DFT results

surface-bound Al(CH₃CH(CH₂)CH₃)Cl₂ on NiAl (100), Al-terminated by detailed balance with unit sticking on rev-vdW-DF2 (remark: this method missed its lab check on binding energies) -> log10 of the desorption rate constant in s⁻¹ (200 °C) -10.0, log10 of the desorption rate constant in s⁻¹ (300 °C) -5.2, log10 of the desorption rate constant in s⁻¹ (400 °C) -1.8
Al(Me-amd)(C2H5)2 adsorbed on Al/Cu-terminated η2-CuAl(001) (axes b < c < a), Me-amd: N,N'-dimethylacetamidinate by detailed balance with unit sticking on optB88-vdW//rev-vdW-DF2 (remark: the same calculation in rev-vdW-DF2 missed its lab check on binding energies) -> log10 of the desorption rate constant in s⁻¹ (200 °C) 0.1, log10 of the desorption rate constant in s⁻¹ (300 °C) 3.9, log10 of the desorption rate constant in s⁻¹ (400 °C) 6.6
Ni(CH2CHCH2)Cp adsorbed on Al-terminated Ni2Al3(10-11) by detailed balance with unit sticking on optB88-vdW//rev-vdW-DF2 (remark: the same calculation in rev-vdW-DF2 missed its lab check on binding energies) -> log10 of the desorption rate constant in s⁻¹ (200 °C) 4.1, log10 of the desorption rate constant in s⁻¹ (300 °C) 6.4, log10 of the desorption rate constant in s⁻¹ (400 °C) 8.0